DFT results

1. loss of one H atom from adsorbed CH3C(O)CC(CH2)O to the Mo(110) surface, leaving CH3C(O)CC(CH)O* and H*: RPBE//rev-vdW-DF2 activation barrier from the adsorbed reactant 0.99 eV
2. reaction AlH2(acac)* → AlH(acac)* + H* on Ru(0001), acac: acetylacetonate: rev-vdW-DF2 (remark: this method missed its lab check) activation barrier from the adsorbed reactant 0.06 eV, energy of the transition state relative to the gas-phase reactant -3.39 eV